Computed values

MgLaBaAsO6 (F-43m, no. 216) by DFT-r2SCAN -> density 6.54 g/cm³, energy above competing phases 88 meV/atom, cohesive energy 5.49 eV/atom
TcBi31As16S32 (Pm, no. 6) by r²SCAN+rVV10 -> density 7.15 g/cm³, energy above competing phases 40 meV/atom, cohesive energy 3.20 eV/atom
titanium dioxide-B by r²SCAN+rVV10 -> density 3.74 g/cm³, energy above competing phases 13 meV/atom, cohesive energy 6.90 eV/atom; vs experimental value: density 3.73 g/cm³ (TiO2(B), monoclinic); TiO2 (rutile, P42/mnm): cohesive energy 6.5805 eV per atom (0 K)
CaY4AgAlBi (Fmmm) by DFT-PBEsol -> density 5.74 g/cm³, energy above competing phases 27 meV/atom, states at Fermi level 0.74 per eV per atom
Cu2BaO4 (P2/m, no. 10) by DFT-r2SCAN -> density 4.96 g/cm³, energy above competing phases 34 meV/atom, cohesive energy 4.44 eV/atom
arsenic selenide (R3, no. 146) by r²SCAN+rVV10 -> density 4.25 g/cm³, energy above competing phases 45 meV/atom, cohesive energy 2.94 eV/atom; vs experimental value: As2Se3 (amorphous): density 4.62 g/cm³ (bulk glass); As2Se3 (phase not stated): cohesive energy 2.93 eV per atom (heats of formation)
Rh3Co (P63/mmc, no. 194) by DFT-r2SCAN -> density 11.54 g/cm³, energy above competing phases 16 meV/atom, cohesive energy 5.26 eV/atom, states at Fermi level 0.78 per eV per atom
In8NiSe6 (Pnnm, no. 58) by r²SCAN+rVV10 -> density 6.15 g/cm³, energy above competing phases 82 meV/atom, cohesive energy 3.30 eV/atom, states at Fermi level 0.22 per eV per atom
Ni3CsGe2Si2 (R-3m, no. 166) by DFT-PBEsol -> density 5.60 g/cm³, energy above competing phases 110 meV/atom, states at Fermi level 0.37 per eV per atom
GaNi6Ge2Sb (P3m1, no. 156) by DFT-r2SCAN -> density 8.59 g/cm³, energy above competing phases 31 meV/atom, cohesive energy 4.37 eV/atom, states at Fermi level 0.45 per eV per atom
AlInRhZr7 (P4/mmm, no. 123) by DFT-PBEsol -> density 7.29 g/cm³, energy above competing phases 25 meV/atom, states at Fermi level 0.78 per eV per atom
WV13Ta6S38 (P-3, no. 147) by DFT-r2SCAN -> density 4.69 g/cm³, energy above competing phases 30 meV/atom, cohesive energy 5.05 eV/atom, states at Fermi level 0.24 per eV per atom
Mo7V (P4/mmm, no. 123) by DFT-r2SCAN -> density 9.78 g/cm³, energy above competing phases 1 meV/atom, cohesive energy 5.55 eV/atom, states at Fermi level 0.48 per eV per atom
SnFe3 (R-3m, no. 166) by DFT-r2SCAN -> density 8.46 g/cm³, energy above competing phases 72 meV/atom, cohesive energy 4.23 eV/atom, states at Fermi level 0.42 per eV per atom
Sc8Te7 (I4/mmm, no. 139) by r²SCAN+rVV10 -> density 5.37 g/cm³, cohesive energy 4.57 eV/atom, states at Fermi level 0.367 per eV per atom
KSi3P3 (Pbam, no. 55) by r²SCAN+rVV10 -> density 2.22 g/cm³, energy above competing phases 3 meV/atom, cohesive energy 4.09 eV/atom
AlLiNa2H6 (P21/c, no. 14) by DFT-r2SCAN -> density 1.47 g/cm³, energy above competing phases -14 meV/atom, cohesive energy 2.44 eV/atom; vs experimental value: AlLiNa2H6 (Fm-3m): density 1.405 g/cm³
Cs2LiScAs2 (P-4m2) by r²SCAN+rVV10 -> density 4.32 g/cm³, energy above competing phases 10 meV/atom, cohesive energy 3.24 eV/atom
L12 hafnium trialuminide by DFT-PBEsol -> density 6.47 g/cm³, energy above competing phases 28 meV/atom, states at Fermi level 0.42 per eV per atom; vs experimental value: HfAl3 (I4/mmm): density 6.31 g/cm³ (X-ray)
SnAl16In14TcSb32 (P-42m, no. 111) by r²SCAN+rVV10 -> density 5.06 g/cm³, energy above competing phases 61 meV/atom, cohesive energy 3.23 eV/atom
Na2CeO3 (C2/m) by DFT-r2SCAN -> density 4.55 g/cm³, energy above competing phases -75 meV/atom, cohesive energy 5.11 eV/atom
Ru3Ba6O14 (P3, no. 143) by DFT-r2SCAN -> density 5.43 g/cm³, energy above competing phases 99 meV/atom, cohesive energy 5.22 eV/atom, states at Fermi level 0.39 per eV per atom
VP2O7 (P21, no. 4) by r²SCAN+U -> density 2.97 g/cm³, energy above competing phases -11 meV/atom
Cu6NbO8 (I422) by DFT-r2SCAN -> density 5.25 g/cm³, energy above competing phases 122 meV/atom, cohesive energy 4.62 eV/atom, states at Fermi level 0.32 per eV per atom
BaCaZn (P-3m1) by DFT-r2SCAN -> density 3.27 g/cm³, cohesive energy 2.01 eV/atom, states at Fermi level 0.94 per eV per atom
SnZnCs2Se4 (P42/mcm, no. 132) by r²SCAN+rVV10 -> density 5.18 g/cm³, energy above competing phases 40 meV/atom, cohesive energy 3.19 eV/atom
Sc5Ir4Ga (P4/m) by DFT-r2SCAN -> density 10.42 g/cm³, energy above competing phases 1 meV/atom, cohesive energy 6.18 eV/atom, states at Fermi level 0.17 per eV per atom
Co2NiSi (I-4m2) by DFT-r2SCAN -> density 8.09 g/cm³, energy above competing phases 75 meV/atom, cohesive energy 4.94 eV/atom, states at Fermi level 0.73 per eV per atom
HgSrS2 (R-3m, no. 166) by DFT-r2SCAN -> density 4.32 g/cm³, energy above competing phases 67 meV/atom, cohesive energy 3.34 eV/atom
InMg2LiS4 (P4/mmm, no. 123) by DFT-r2SCAN -> density 3.44 g/cm³, energy above competing phases 106 meV/atom, cohesive energy 3.70 eV/atom, states at Fermi level 0.13 per eV per atom
Ni4CdO5 (P4/nmm, no. 129) by r²SCAN+U -> density 7.06 g/cm³, energy above competing phases 68 meV/atom
Ta8Cs8Si8PoS39 (P1, no. 1) by HSEsol -> density 4.18 g/cm³, energy above competing phases 28 meV/atom